Computed values

Compound & Space group & System & Functional & Remark & Cell volume per atom [Å³/atom] \\
\hline
Cr3Co & Pm-3n & -1.6% uniaxial strain along [001] & r2SCAN & doubtful & 11 \\
CdZn7Te8 & R3m & - & MACE-MPA-0 (machine-learned potential) & - & 31 \\
FrKNaAs & P-3m1 & - & PBEsol & - & 39 \\
RbReO4 & I41/a & +2% biaxial strain in the (100) plane & PET-MAD-S 1.6 (machine-learned potential) & - & 19 \\